Calculated properties

With ωB97M-V//ωB97X-D3(BJ), we obtain for the gas-phase dissociation Mg(NEtMe)(OH)⁻ → Mg(NEtMe) + OH⁻ (remark: not checked against measurements) an energy of dissociation at 0 K of 3.27 eV.
With ωB97M-V//ωB97X-D3(BJ), we obtain for the gas-phase dissociation Ta(vinyl)F4⁺ → Ta(vinyl)F3 + F⁺ (remark: not checked against measurements) an energy of dissociation at 0 K of 13.72 eV.
With ωB97M-V//ωB97X-D3(BJ), we obtain for the gas-phase dissociation SeBr2⁺ → SeBr + Br⁺ (remark: not checked against measurements) an energy of dissociation at 0 K of 4.64 eV.
With ωB97M-V//ωB97X-D3(BJ), we obtain for the gas-phase dissociation Zn(CH2Ph)Cl⁻ → Zn(CH2Ph) + Cl⁻ (remark: not checked against measurements) an energy of dissociation at 0 K of 1.52 eV.
Calculations on the gas-phase dissociation AlCl2(Me-amd)⁺ → AlCl2⁺ + Me-amd (Me-amd: N,N'-dimethylacetamidinato) with ωB97M-V//ωB97X-D3(BJ) (remark: not checked against measurements) yield an energy of dissociation at 0 K of 4.78 eV.
Calculations on gas-phase bond cleavage in PtI<sub>2</sub>⁻ yielding PtI + I⁻ with ωB97M-V//ωB97X-D3(BJ) (remark: not checked against measurements; unsure, as CCSD(T) disagrees) yield an energy of dissociation at 0 K of 2.99 eV.
With ωB97M-V//ωB97X-D3(BJ), we obtain for the gas-phase dissociation TiCl2(NMe2)⁻ → TiCl(NMe2)⁻ + Cl (remark: not checked against measurements; a ground state's spin is unsure) an energy of dissociation at 0 K of 5.33 eV.
Calculations on the gas-phase dissociation WO2Br2⁻ → WO2Br⁻ + Br with ωB97M-V//ωB97X-D3(BJ) (remark: not checked against measurements) yield an energy of dissociation at 0 K of 3.63 eV.
With ωB97M-V//ωB97X-D3(BJ), we obtain for the gas-phase dissociation SnMe2I2⁺ (rearranged) → SnMeI2 + CH3⁺ (remark: not checked against measurements) an energy of dissociation at 0 K of 3.85 eV.
Calculations on the reaction MnH(CO)<sub>3</sub>⁺(g) → MnH(CO)<sub>2</sub>(g) + CO⁺(g) with ωB97M-V//ωB97X-D3(BJ) (remark: not checked against measurements; a ground state's spin is unsure) yield an energy of dissociation at 0 K of 8.24 eV.
Calculations on the gas-phase dissociation Ca(allyl)2⁺ → Ca(allyl)⁺ + allyl with ωB97M-V//ωB97X-D3(BJ) (remark: not checked against measurements) yield an energy of dissociation at 0 K of 0.99 eV.
Calculations on the gas-phase dissociation TiCl3(NEt2)⁻ → TiCl2(NEt2)⁻ + Cl with ωB97M-V//ωB97X-D3(BJ) (remark: not checked against measurements) yield an energy of dissociation at 0 K of 4.94 eV.
With ωB97M-V//ωB97X-D3(BJ), we obtain for the gas-phase dissociation SiMe2(CF3)⁻ → SiMe(CF3) + CH3⁻ (remark: not checked against measurements) an energy of dissociation at 0 K of 4.35 eV.
Calculations on Ru(O)H⁺ → O⁺ + RuH in the gas phase with ωB97M-V//ωB97X-D3(BJ) (remark: not checked against measurements; a ground state's spin is unsure) yield an energy of dissociation at 0 K of 9.47 eV.
With ωB97M-V//ωB97X-D3(BJ), we obtain for the gas-phase dissociation CoI3⁻ → CoI2⁻ + I (remark: not checked against measurements; unsure, as CCSD(T) disagrees) an energy of dissociation at 0 K of 2.25 eV.
Calculations on the gas-phase dissociation GaH3(py)⁻ → GaH2(py)⁻ + H (py: pyridine) with ωB97M-V//ωB97X-D3(BJ) (remark: not checked against measurements; a ground state's spin is unsure; spin-contaminated) yield an energy of dissociation at 0 K of 3.43 eV.
With ωB97M-V//ωB97X-D3(BJ), we obtain for the gas-phase dissociation SnHEt2⁺ → SnHEt + C2H5⁺ (remark: not checked against measurements) an energy of dissociation at 0 K of 3.04 eV.
Calculations on the gas-phase dissociation ZnEt(NiPr2)⁻ → ZnEt + NiPr2⁻ with ωB97M-V//ωB97X-D3(BJ) (remark: not checked against measurements; the ion is at best metastable) yield an energy of dissociation at 0 K of 1.89 eV.
With ωB97M-V//ωB97X-D3(BJ), we obtain for the fragmentation of gaseous ReO<sub>2</sub>F<sub>2</sub>⁺ to ReO<sub>2</sub>F⁺ and a neutral F atom (remark: not checked against measurements) an energy of dissociation at 0 K of 5.01 eV.
Calculations on the gas-phase dissociation NiOCl⁻ → NiCl + O⁻ with ωB97M-V//ωB97X-D3(BJ) (remark: not checked against measurements; unsure, as CCSD(T) disagrees; an electronic state is unsure) yield an energy of dissociation at 0 K of 5.09 eV.
With ωB97M-V//ωB97X-D3(BJ), we obtain for the gas-phase dissociation ScCl2(SH)⁺ → ScCl(SH)⁺ + Cl (remark: not checked against measurements) an energy of dissociation at 0 K of 2.45 eV.
With ωB97M-V//ωB97X-D3(BJ), we obtain for the gas-phase dissociation InF3(PMe3)⁺ (in loosely held pieces) → InF2(PMe3)⁺ + F (remark: not checked against measurements) an energy of dissociation at 0 K of 2.45 eV.
With ωB97M-V//ωB97X-D3(BJ), we obtain for the breakup of the free negative ion HfCl<sub>3</sub>(OCH<sub>2</sub>CF<sub>3</sub>)⁻ into HfCl<sub>2</sub>(OCH<sub>2</sub>CF<sub>3</sub>)⁻ and Cl fragments (remark: not checked against measurements) an energy of dissociation at 0 K of 5.02 eV.
Calculations on the gas-phase dissociation MgCpH⁺ → MgCp + H⁺ with ωB97M-V//ωB97X-D3(BJ) (remark: not checked against measurements) yield an energy of dissociation at 0 K of 8.10 eV.